Q: What does LDA give for SrMg2SbBi in P3m1?
A: The C13 is 23.79 GPa, the C33 is 69.19 GPa, the C44 is 30.05 GPa, the Poisson's ratio (Voigt–Reuss–Hill average) is 0.234, the aggregate compressional wave velocity VP is 3.850 km s⁻¹ and the transverse acoustic velocity vT in polycrystalline form is 2.270 km s⁻¹.

Q: What does PBEsol give for BaSr3Zn4O8 in Pm?
A: The average volume per atom is 14.0 A^3/atom.

Q: What does r2SCAN give for BeHgMgS3 in Imm2 (biaxially strained by -4.5% in the (001) plane, cell otherwise fixed)?
A: The strain energy is 40.98 meV atom⁻¹ and the mean in-plane stress σ∥ (positive = tensile) is -7.780 GPa.

Q: What does r2SCAN give for Mo3HfN4 in I4/mmm (in the unit cell of HfTi3N4)?
A: The average DOS within approximately ±0.2 eV of the Fermi level is 0.605 states/eV per atom.

Q: What does r2SCAN give for ZnBa2 in I4/mcm?
A: The average DOS within approximately ±0.2 eV of the Fermi level is 0.980 states/eV per atom, the unscreened plasma energy averaged over polarisation directions is 3.211 eV, the basal-plane Drude plasma energy ħω_p is 3.070 eV, the c-axis unscreened plasma energy is 3.476 eV, the direction-averaged ρλ is 21.16 10⁻¹⁶ Ω m² and the resistivity–mean free path product in the basal plane is 22.51 10⁻¹⁶ Ω m².

Q: What does PBEsol give for NiCuSb2 in P-3m1?
A: The resistivity–mean free path product in the basal plane is 9.936 10⁻¹⁶ Ω m² and the (ρλ)_c is 14.40 10⁻¹⁶ Ω m².

Task: estimate the MS-PBEl result for AgScF4 in P4/mmm.
Answer: average volume per atom 13.3 A^3/atom

Task: estimate the r2SCAN result for CdAs2 in I4122 (-1.5% uniaxial strain along [110]).
Answer: theoretical min. direct gap 1.148 eV